Sn5Ge5Si2 (Pm), Al substituting for Ge (next to 2 Ge and 2 Sn), 1 in 10 by DFT-r2SCAN → a-axis length 7.385 Å, unit cell dimension b 4.248 Å, c 10.43 Å, average bond length at the dopant site (4 nearest neighbors) 2.594 Å, ΔV_atom/V_atom 0.143 %
TaTiP2 (Pc) by PET-OMat-S (machine-learned potential) → S-wave velocity of the polycrystalline material 3.413 km/s, Debye temperature Θ_D from the average sound velocity 451.5 K
Ni₄Rh₅ (I4/mmm) by HISS → magnetic moment 1.09 μB per atom
VCa₆O₈ (Fm-3m), Y replacing Ca (Y_Ca), site fraction 1/12 by rev-vdW-DF2+U (remark: doubtful: the average over energy may be far from the value at the Fermi level itself, and can even change the other way) → DOS near E_F (about ±0.4 eV) 0.092 states/eV per atom
GaIn₂BiS₆ (P2₁/m), (010) surface, 7.6 Å thick film by DFT-PBEsol → EA 4.33 eV
TaZr₃Y₃N₈ (R-3m), neutral interstitial Ta (Taᵢ), simulation box of 60 atoms by optB88-vdW → DOS near E_F (about ±0.4 eV) 0.207 states/eV per atom
PtV₃N (C2/m), (100) surface, 13.2 Å thick film by DFT-r2SCAN → vacuum work function 4.91 eV
L12 Rh₃V, Na replacing vanadium (Na_V), site fraction 1/8 by DFT-PBEsol → DOS near E_F (about ±0.4 eV) 0.799 states/eV per atom
NiCo₃B₄ (Cm) by RPA@r2SCAN → ΔH_f -0.21 eV/atom
W2ReS4Se2 (Cm) by rVV10 → V/N 19.4 Å³/atom
CuPdRhTi (Pmmm), Zr replacing Ti (Zr_Ti), site fraction 1/8 by optPBE-vdW → DOS near E_F (about ±0.4 eV) 0.428 states/eV per atom
NaSrLaF6 (P3), O substituting for F (next to 8 F, 1 La, 1 Na and 2 Sr), 5.56% O by DD-r2SCANH → calculated HOMO-LUMO energy gap ΔE_HL 7.591 eV, net magnetic moment of the simulation cell (spin only) 1 μB, largest on-site spin moment 0.928 μB
Ga₂Ag₃Sc₂ (C2/m), Hg replacing Ga (Hg_Ga), site fraction 1/8 by DFT-PBEsol → ΔE_sub 0.71 eV
WMoSe2Te2 (C2/m), sheet, 2 layers by TASK → calculated energy band gap 1.13 eV
tantalum disulfide (TaS₂), N replacing S (N_S) in a sheet, x_N = 12.5% by MS-B86bl → DOS near E_F (about ±0.4 eV) 0.380 states/eV per atom
Au₂Ca (Imma), neutral H interstitial (Hᵢ), supercell of 24 atoms, under calcium-rich conditions by DFT-PBEsol → formation energy 0.16 eV
ZrY₂CaAs₄ (P2/m), neutral Ca-on-Zr antisite defect (Ca_Zr), relative to the pure elements, supercell of 32 atoms by r2SCAN+SOC (remark: doubtful: it includes the strain energy of another functional's geometry) → formation energy 0.86 eV
titanium aluminide (TiAl) (Pmma), (010) surface, 9.7 Å thick film by mBEEF (remark: doubtful: it includes the strain energy of another functional's geometry) → surface energy per unit area 1.62 J/m2
GaZn₄Au₃La₂ (P-4m2) by DFT-PBEsol → DOS near E_F (about ±0.4 eV) 0.616 states/eV per atom
MnNb₂Si₂ (P4/mbm), (100) surface, 6.3 Å thick film by DFT-HSE06 (remark: not the ground state; doubtful) → vacuum work function 3.82 eV
Mo2RuNi, (100) film, about 8 Å thick ({110} on the underlying tetragonal axes), with Pt for the outermost Ni by DFT-HSE06 → vacuum work function 4.65 eV
TaWAs₃ (C2/m), (100) surface, 22.1 Å thick film by r2SCAN+SOC (remark: doubtful: it includes the strain energy of another functional's geometry) → surface energy per unit area 0.67 J/m2
Nb₂ZrC₂ (Immm) by DFT-r2SCAN → DOS near E_F (about ±0.2 eV) 0.299 states/eV per atom
Ti4AuN3 (P63/mmc) by DFT (LDA) → DOS near E_F (about ±0.4 eV) 0.441 states/eV per atom
ZrAu₂K₂Te₄ (C222) by SCAN+rVV10 → ΔH_f -0.85 eV/atom
LaFe2C2 (Fddd) by DFT-PBEsol → V/N 11.6 Å³/atom
PtCo (P4/nmm), (110) surface, 7.6 Å thick film by DFT-r2SCAN → magnetic moment 1.19 μB per atom
GaInNAs (Pmm2), neutral N-site vacancy (V_N), simulation box of 32 atoms by DFT (LDA) → DOS near E_F (about ±0.4 eV) 0.198 states/eV per atom
SnTaHfSe₆ (Cm), two-dimensional (2D) nanosheet, 1 layer thick by TM (remark: doubtful: it includes the strain energy of another functional's geometry) → ΔH_f -0.80 eV/atom
Al₃ZnSr₂ (Cm) by DFT-r2SCAN → DOS near E_F (about ±0.4 eV) 0.412 states/eV per atom
Ba2In2O5 (C2/m), Mg substituting for In, 1 in 8 by DFT-r2SCAN → net magnetic moment of the simulation cell (spin only) 1 μB, largest on-site spin moment 0.704 μB
Zn₂PdBa (R3m) by DFT-r2SCAN → a-axis length 4.457 Å, c 16.95 Å